First-principles data

We ran DFT-HSE06 on Mo_Zr in CaZr2Pd9 (P4/mmm) (1 in 4) and found that its ΔE_sub is 4.03 eV.

When I_Te (site 1 of 3) in Mg2CdTe3 (Cc) (1 in 18) is calculated with mBEEF (remark: doubtful: it includes the strain energy of another functional's geometry), the ΔE_sub is 1.42 eV.

We ran r²SCAN-L on N_O (next to 2 Ir and 1 W) in IrWO5 (Amm2) (1 in 20) (remark: doubtful: it includes the strain energy of another functional's geometry) and found that its ΔE_sub is 2.56 eV.

We ran r²SCAN+D3(BJ)-ATM on Bi_Se in MgZnSeTe (R3m) (1 in 16) and found that its ΔE_sub is 3.65 eV.

We ran DFT-PBEsol on In_Zn in Cr4ZnC2P (P-6m2) (1 in 4) (remark: doubtful: the cells may be in different spin or electronic states, so their differences needn't come from the stated change) and found that its ΔE_sub is -0.03 eV.

When Cd substituting for Ga (site 4 of 6) in Ga3P2As (P3m1) (1 in 18) is calculated with DFT-r2SCAN, the ΔE_sub is 1.30 eV.

When Si_Sn in SnGe6 (P-1) (1 in 4) is calculated with DFT (LDA), the ΔE_sub is -0.11 eV.

We ran DFT-HSE06 on P substituting for N (site 5 of 8) in YSc4In3N8 (Pm) (1 in 16) (remark: doubtful: it includes the strain energy of another functional's geometry) and found that its ΔE_sub is 2.33 eV.

We ran SevenNet-0 (machine-learned potential) on N_H (1-fold site) in Ca4Rh3H12 (Im-3m) (1 in 24) and found that its ΔE_sub is 1.09 eV.

When Hf_Ti in TiV5W2 (I4/mmm) (1 in 4) is calculated with GAM (remark: doubtful: it includes the strain energy of another functional's geometry), the ΔE_sub is 0.67 eV.

When V substituting for Si in Si2CN4 (Pc) (1 in 8) is calculated with DFT-HSE06, the ΔE_sub is 1.17 eV.

When Mn_Ti in ZrTiMoIr (F-43m) (1 in 8) is calculated with DFT-PBEsol, the ΔE_sub is 1.36 eV.

When N substituting for Te in Nb3Te (Pm-3n) (1 in 8) is calculated with DFT-r2SCAN, the ΔE_sub is 2.70 eV.

When Na substituting for Ag in Ti2Ag (I4/mmm) (1 in 9) is calculated with DFT-PBEsol, the ΔE_sub is 1.72 eV.

When Bi_Pb in pyrite-type plumbic oxide (1 in 16) is calculated with DFT-HSE06 (remark: doubtful: it includes the strain energy of another functional's geometry), the ΔE_sub is -0.85 eV.

When In_Hg in ordered Hg0.5Zn0.5O (I-42d) (1 in 8) is calculated with MACE-MPA-0+D3(BJ) (machine-learned potential), the ΔE_sub is -2.91 eV.

When Sb substituting for Sn in In2SnTeO8 (Cmmm) (1 in 4) is calculated with PET-OMat-S (machine-learned potential), the ΔE_sub is 0.57 eV.

We ran DFT-HSE06 on Fe substituting for Zr in ZrGeO4 (C2/c) (1 in 4) (remark: doubtful: it includes the strain energy of another functional's geometry) and found that its ΔE_sub is 9.86 eV.

When I_Br (site 2 of 2) in CaH2PbO2Br2 (Cm) (1 in 8) is calculated with r²SCAN+rVV10, the ΔE_sub is 0.61 eV.

We ran DFT-r2SCAN on As_Se in disodium diselenide (NaSe) (P63/mmc) (1 in 16) and found that its ΔE_sub is 1.66 eV.

We ran DFT-PBEsol on Zn_Ge (6-fold site) in titanite-type CaGe2O5 (C2/c) (1 in 8) and found that its ΔE_sub is 4.63 eV.

When S_O (site 1 of 3) in Sr2ZnO3 (Pnma) (1 in 24) is calculated with BLYP+D3(BJ) (remark: doubtful: it includes the strain energy of another functional's geometry), the ΔE_sub is 1.88 eV.

When Zn_Al in NiAs-type aluminium arsenide (P63/mmc) (1 in 18) is calculated with DFT-r2SCAN, the ΔE_sub is 0.90 eV.

We ran DFT-r2SCAN on P_Si (next to 2 Ge and 2 Si) in Sn5Ge3Si4 (Pm) (1 in 8) and found that its ΔE_sub is 0.41 eV.

We ran DFT (LDA) on Se_P in InAl4PAs4 (Cm) (1 in 5) (remark: doubtful: it includes the strain energy of another functional's geometry) and found that its ΔE_sub is 0.57 eV.

We ran DFT-r2SCAN on Sn_As (next to 1 Al and 3 In) in In2Al3As2Sb3 (Cm) (1 in 6) (remark: doubtful) and found that its ΔE_sub is 1.72 eV.

We ran DFT-HSE06 on Cl_Te (site 3 of 3) in La6GeTe5 (C2/m) (1 in 15) and found that its ΔE_sub is 0.42 eV.

When Al_Zn (site 5 of 6) in ordered ZnSe0.125Te0.875 (Pmm2) (1 in 16) is calculated with DFT-HSE06 (remark: doubtful: it includes the strain energy of another functional's geometry), the ΔE_sub is 1.55 eV.

We ran HSE06+D3(BJ) on Ge_Sb in tetradymite-type Sb2SeTe2 (1 in 14) (remark: doubtful: it includes the strain energy of another functional's geometry) and found that its ΔE_sub is 0.40 eV.

When Mn_Cu in Pd5Cu2Sb (Fmmm) (1 in 8) is calculated with PET-OMat-S (machine-learned potential), the ΔE_sub is -0.17 eV.

We ran DFT-PBEsol on In_Ru in B2 ruthenium monosilicide (1 in 16) (remark: doubtful: two programs disagree under PBEsol) and found that its ΔE_sub is 5.17 eV.

We ran PET-OMat-S (machine-learned potential) on V substituting for Sn in SrAg2SnS3Se (P1) (1 in 4) and found that its ΔE_sub is -0.65 eV.